First-principles data

Q: What does ωB97M-V/SMD//B3LYP-D4 give for the Ge-Ge bond oxidation of GeH(GeH3)2-GeH3 (germanium cluster model) by H2O2 with F⁻ in aqueous solution (3 further explicit waters, etchant at 1 mol/L, its parts already together, one-step oxidation) (remark: this method missed its lab check; ωB97M-V's barriers for Ge and SiGe are far above those from measured etch rates)?
A: The electronic part (gas phase) of the Gibbs activation barrier at 25 °C is 47.6 kJ mol⁻¹, the implicit-solvent correction to the activation free energy at 25 °C is 66.1 kJ mol⁻¹, the zero-point component ΔE_ZPE of the Gibbs activation energy at 25 °C is -4.0 kJ mol⁻¹, the ΔH_therm contribution to ΔG‡(25 °C) is 0.6 kJ mol⁻¹ and the entropic component of the activation free energy (−TΔS, 25 °C) is 53.7 kJ mol⁻¹.

Q: What does ωB97M-V/SMD//B3LYP-D4 give for SiH2(OH)–GeH3 + H2O (aqueous Si–Ge cleavage assisted by NH3, SiGe cluster model) (3 further explicit waters, etchant at 1 mol/L, associative path) (remark: this method missed its lab check; ωB97M-V's barriers for Ge and SiGe are far above those from measured etch rates)?
A: The electronic part (gas phase) of the Gibbs activation barrier at 25 °C is -26.4 kJ mol⁻¹, the implicit-solvent correction to the activation free energy at 25 °C is 19.6 kJ mol⁻¹, the zero-point component ΔE_ZPE of the Gibbs activation energy at 25 °C is 1.9 kJ mol⁻¹, the ΔH_therm contribution to ΔG‡(25 °C) is -1.8 kJ mol⁻¹ and the entropic component of the activation free energy (−TΔS, 25 °C) is 55.8 kJ mol⁻¹.

Q: What does ωB97M-V/SMD//B3LYP-D4 give for the oxidation of the Si–Ge bond in the SiGe cluster model Si(GeH3)(SiH3)(OH)-GeH3 by HO2⁻ in water (3 further explicit waters, etchant at 1 mol/L, multistep oxidation) (remark: this method missed its lab check; ωB97M-V's barriers for Ge and SiGe are far above those from measured etch rates)?
A: The electronic part (gas phase) of the Gibbs activation barrier at 25 °C is 14.2 kJ mol⁻¹, the implicit-solvent correction to the activation free energy at 25 °C is 11.9 kJ mol⁻¹, the zero-point component ΔE_ZPE of the Gibbs activation energy at 25 °C is 0.5 kJ mol⁻¹, the ΔH_therm contribution to ΔG‡(25 °C) is -2.9 kJ mol⁻¹ and the entropic component of the activation free energy (−TΔS, 25 °C) is 8.4 kJ mol⁻¹.

Q: What does ωB97M-V/SMD//B3LYP-D4 give for the scission of the B–O bond in the borosilicate glass model cluster B(OH)2-OSi(OH)3 by aqueous HF2⁻ (2 further explicit waters, etchant at 1 mol/L, associative path) (remark: this method missed its lab check)?
A: The electronic part (gas phase) of the Gibbs activation barrier at 25 °C is -82.0 kJ mol⁻¹, the implicit-solvent correction to the activation free energy at 25 °C is 50.9 kJ mol⁻¹, the zero-point component ΔE_ZPE of the Gibbs activation energy at 25 °C is 17.0 kJ mol⁻¹, the ΔH_therm contribution to ΔG‡(25 °C) is -5.7 kJ mol⁻¹ and the entropic component of the activation free energy (−TΔS, 25 °C) is 64.4 kJ mol⁻¹.

Task: estimate the ωB97M-V/SMD//B3LYP-D4 result for NH3-mediated hydrolytic B-O cleavage of BF2-OSi(OH)3 (a cluster representing borosilicate glass) in water (3 further explicit waters, etchant at 1 mol/L, associative path) (remark: this method missed its lab check; rough, as its top isn't a saddle).
Answer: electronic part (gas phase) of the Gibbs activation barrier at 25 °C 37.9 kJ mol⁻¹, implicit-solvent correction to the activation free energy at 25 °C 57.0 kJ mol⁻¹, zero-point component ΔE_ZPE of the Gibbs activation energy at 25 °C -8.0 kJ mol⁻¹, ΔH_therm contribution to ΔG‡(25 °C) 1.4 kJ mol⁻¹ and entropic component of the activation free energy (−TΔS, 25 °C) -5.6 kJ mol⁻¹

Q: What does ωB97M-V/SMD//B3LYP-D4 give for the aqueous Zr(OH)3-OZr(OH)3 + HF2⁻ reaction (Zr–O cleavage, ZrO2 cluster model) (no further explicit waters, etchant at 1 mol/L, a path on which the metal first binds the new group) (remark: this method missed its lab check; the metal has fewer neighbors than in many solids, so may react far more easily than its film; the metal may hold too few waters; with so few waters the barrier may be far off; ωB97M-V's barriers on metals are below measured ones; forms with a further bridge, which can be much lower, were left out)?
A: The electronic part (gas phase) of the Gibbs activation barrier at 25 °C is 64.0 kJ mol⁻¹, the implicit-solvent correction to the activation free energy at 25 °C is 7.6 kJ mol⁻¹, the zero-point component ΔE_ZPE of the Gibbs activation energy at 25 °C is -5.6 kJ mol⁻¹, the ΔH_therm contribution to ΔG‡(25 °C) is -2.2 kJ mol⁻¹ and the entropic component of the activation free energy (−TΔS, 25 °C) is 4.6 kJ mol⁻¹.

Q: What does ωB97M-V/SMD//B3LYP-D4 give for the wet chemical oxidation of the Ga-Sb bond in GaSb (cluster model GaCl2(H2O)-SbH2) by aqueous Br2 (3 further explicit waters, etchant at 1 mol/L, multistep oxidation) (remark: this method missed its lab check; a deeper minimum may come first, from which it would be higher; rough, as its top isn't a saddle; the metal has fewer neighbors than in many solids, so may react far more easily than its film; the metal may hold too few waters; ωB97M-V's barriers on metals are below measured ones)?
A: The electronic part (gas phase) of the Gibbs activation barrier at 25 °C is -115.4 kJ mol⁻¹, the implicit-solvent correction to the activation free energy at 25 °C is 68.5 kJ mol⁻¹ and the ΔH_therm contribution to ΔG‡(25 °C) is 1.3 kJ mol⁻¹.

Q: What does ωB97M-V/SMD//B3LYP-D4 give for the wet chemical oxidation of the Si-Si bond in silicon (cluster model Si(SiH3)F2-SiH3) by aqueous HO2⁻ (4 further explicit waters, etchant at 1 mol/L, multistep oxidation) (remark: this method missed its lab check; a deeper minimum may come first, from which it would be higher)?
A: The electronic part (gas phase) of the Gibbs activation barrier at 25 °C is 42.1 kJ mol⁻¹, the implicit-solvent correction to the activation free energy at 25 °C is -3.3 kJ mol⁻¹, the zero-point component ΔE_ZPE of the Gibbs activation energy at 25 °C is -5.4 kJ mol⁻¹, the ΔH_therm contribution to ΔG‡(25 °C) is -0.9 kJ mol⁻¹ and the entropic component of the activation free energy (−TΔS, 25 °C) is 2.3 kJ mol⁻¹.